Computed values

F-terminated Ge(100)-(2×1) (one F per dimer atom), etch step (*Ge)2(*GeF)GeF + NH3(g) → (*Ge)2(*GeF)Ge(NH2) + HF(g) (NH3 replacing F), supercell cross-section 1.28 nm² by HSE06-D3(BJ)//r²SCAN+rVV10 (remark: r2SCAN+rVV10 missed its lab check on barriers; a lower path may exist) → activation barrier relative to the adsorbed reactants 0.41 eV, barrier height relative to the separated reactants -0.39 eV, ΔE‡_rev (from an intermediate) 0.21 eV, overall energy barrier (largest increase from any state to a subsequent one, including desorption) 0.95 eV
bilayer of WSiGeN4 (N-Ge-N-W-N-Si-N from the bottom) on WSiGeN4 (N-Si-N-W-N-Ge-N from the bottom) in AbBcBbA BcCaCcB stacking, atomic planes listed from the bottom, A/B/C for anions and a/b/c for cations by HSE06-D3(BJ) on r²SCAN+rVV10 geometries (remark: not checked against measurements) → Δφ (electrostatic potential in vacuum, above minus below) 92.1 mV
AlN(10-10) slab with each top Al terminated by a single NH2 and each top N by a single H, N atom (in CH6AlN2; bonded to 2 H and N; accepting an H bond from N) of the adsorbed product of the step N-AlMe2* + N2H4 → N-AlMe(NHNH2)* + CH4 (earlier: AlMe3 monomer binds at N-H and loses Me as CH4), 1.08 nm⁻² coverage by r²SCAN+rVV10 (remark: the product may have lower forms) → interatomic distance between bonded N and H atoms 1.02 Å, N-N bond distance 1.45 Å, d(H···A) of the H-bond accepted from N 2.38 Å, vertical offset Δz from the highest non-H atom of the pre-adsorption surface 2.3 Å
anatase (titanium dioxide), Ge replacing Ti (Ge_Ti), total spin moment of 1 μB in the +1 charge state and 0 μB in the 0 charge state by HSE06 + one-dimensional multiphonon theory (remark: other routes probably dominate; such values missed their lab check badly, and real capture can be far faster) → direct NMP electron capture cross section, 300 K, charge state +1 5.2e-21 cm², direct NMP electron capture cross section, 150 K, charge state +1 1.4e-21 cm², direct NMP electron capture cross section, 450 K, charge state +1 2.3e-20 cm², direct multiphonon electron capture coefficient at room temperature for the defect in charge state +1 6.6e-14 cm³/s, local Arrhenius activation energy of the electron-capture cross-section σ_n at about 300 K, trap charge +1 before capture 0.08 eV
a-In–Ga–Zn–O with cation ratio In:Ga:Zn = 10:1:1, O atom (bonded to 3 In and 1 Zn; 3.10 Å from the defect) at an O vacancy (charge +2; the missing O was bonded to 2 In and 1 Zn; nearest metals Zn at 1.9 Å, In at 2.2 Å, In at 2.3 Å, In at 3.2 Å and In at 3.5 Å) by r2SCAN meta-GGA (remark: such values missed their lab check; a learned potential made the glass) → ¹⁷O NMR quadrupolar coupling parameter C_Q 2.74 MHz, electric-field-gradient (EFG) asymmetry η 0.15
ordered Ga0.125Al0.875N in Cm, Pb replacing Al (Pb_Al), ordered compound, not a random alloy, Wyckoff site 2a, 4 × N at d_avg = 1.90 Å by r²SCAN with HSE06 band edges (remark: such peaks were too low in GaN; this method missed its lab check on levels) → peak emission energy E_em for hole capture at charge 0 (if radiative) 2.52 eV
the aqueous cleavage of the Ge-Ge bond of Ge(GeH3)(OH)2-GeH3 (a cluster model of germanium) by HF, 1 further explicit water, etchant at 1 mol/L, direct path with no adduct by ωB97M-V/SMD//B3LYP-D4 (remark: this method missed its lab check) → electronic energy of the pre-reaction complex with respect to the separated reactants -31.7 kJ/mol, electronic energy of the first transition state relative to the separated reactants (Ge-F forms, Ge-Ge breaks and H transfer) 124.3 kJ/mol, electronic energy of the reaction intermediate (bond broken, new group bound to the centre) relative to the isolated reactants 101.7 kJ/mol, ΔE_elec of the H-transfer transition state TS2 vs. separated reactants 105.9 kJ/mol, electronic energy of the product complex relative to the isolated reactants -47.2 kJ/mol
fluorine-doped 2H-MoS2 (P63/mmc) at a doping concentration of 2.3×10²¹ cm⁻³ (6.25% of S sites), bulk layered crystal, periodic neutral dopants, undoped r2SCAN+rVV10 lattice, site symmetry m, no SOC by r²SCAN on r²SCAN+rVV10 geometries (remark: not checked against measurements; another form is close in energy, and other methods may prefer it) → total magnetization per dopant atom 1 Bohr magnetons, local spin moment m_F 0.05 Bohr magnetons, magnetic moment on the ligands of F 0.91 Bohr magnetons
hafnium carbide (HfC) in Fm-3m, Co replacing C (Co_C) by RPBE on r²SCAN geometries (remark: not checked against measurements) → defect formation energy of dissolved Co, carbon chemical potential from diamond, Co from its bulk 4.69 eV
bixbyite yttrium oxide, defect pair of F replacing O and Hf replacing Y (F_O–Hf_Y), charge -1, spin 1/2, on the Y site with 6 O at a mean 2.28 Å, about C1 symmetry, nucleus: Y with 6 O at 2.24 to 2.39 Å, 3.77 Å from the atom with the most spin by DD-PBE0 on HSE06 geometries (remark: hardly checked against measurements for such a metal; the orbital term is left out, and may be large; the isotropic part lacks core polarization) → isotropic hyperfine constant a of yttrium-89 -27.1 MHz, anisotropic ⁸⁹Y hyperfine parameter b (A∥ = a + 2b) -3.08 MHz
a single Os adatom on Fe(100) by transition-state theory on r²SCAN+rVV10 with RPBE's prefactor (remark: this method missed its lab check on barriers) → jump rate per path along the easiest diffusion direction at 25 °C 1.1e-11 s⁻¹, jump rate per path along the easiest diffusion direction at 100 °C 5.8e-07 s⁻¹, jump rate per path along the easiest diffusion direction at 250 °C 0.13 s⁻¹, jump rate per path along the easiest diffusion direction at 400 °C 120 s⁻¹
cleavage of hydrogen from surface-bound CH3CH2CH3, with CH3CH2CH2 and H both staying adsorbed, on Ni2Al3(10-11) terminated by aluminum by r²SCAN+rVV10//rev-vdW-DF2 (remark: the same calculation in rev-vdW-DF2 missed its lab check) → E_a from the adsorbed reactant 1.15 eV, apparent activation energy relative to the gas-phase reactant 0.85 eV
InAs (F-43m) with Hg replacing 1.56% of the In atoms (2.8×10²⁰ cm⁻³), charge-neutral periodic doping, cell fixed to the undoped r2SCAN+rVV10 lattice, dopant site symmetry -43m by r2SCAN meta-GGA (remark: not checked against measurements) → mean NN distance d_NN of Hg 2.628 Å, magnitude of the Hg off-centring from the lattice site 0.00 Å, mean radius R_1 of the replaced atom's first coordination shell in the dopant-free host 2.634 Å
rearranged form of amorphous Si3N4 with F and NH, one impact of a neutral 25 eV Ne atom, incident along the normal, on a line that passes 1.77 Å from H 0.7 Å above the top and 1.30 Å from N at the top, slab at 0 K by r²SCAN molecular dynamics (remark: one trajectory, not a mean; a learned potential made the glass) → highest single-atom nitrogen recoil energy in the target 3.80 eV, highest single-atom fluorine recoil energy in the target 0.47 eV, highest single-atom hydrogen recoil energy in the target 0.91 eV
a-In–Ga–Zn–O with cation ratio In:Ga:Zn = 1:4:1, O atom (neighbours Ga at 1.80 Å (which has 4 O), Ga at 2.04 Å (5 O), In at 2.14 Å (6 O)), defect-free quenched configuration #1, spectral broadening 1 eV, measured ZnO peak used as the energy calibration standard by LAK with a full core hole on r²SCAN geometries (remark: such values missed their lab check; a learned potential made the glass) → O K-edge XANES peak energy (peak 5 of 5) 545.1 eV
a-In–Ga–Zn–O with cation ratio In:Ga:Zn = 2:1:2, In atom (bonded to 6 O; 2.80 Å from the defect) at interstitial H (charge -1; as a hydroxyl; nearest metals In at 2.6 Å, In at 2.7 Å, Ga at 2.7 Å, In at 2.8 Å and In at 3.0 Å) by r2SCAN meta-GGA (remark: not checked against measurements; a learned potential made the glass; it may ionize in a larger cell; metals trap two of the electrons, and in HSE06 such forms are almost never as stable as charge +1; includes a lasting rearrangement of the glass; without the cell's charged background, about 0.2 eV higher per unit of positive charge; with the core hole its sign may differ) → In 1s BE shift (initial state only) vs. mean In BE of the defect-free film 0.14 eV, ΔE_B(In 1s, initial state) with respect to the same site in the defect-free cell 0.15 eV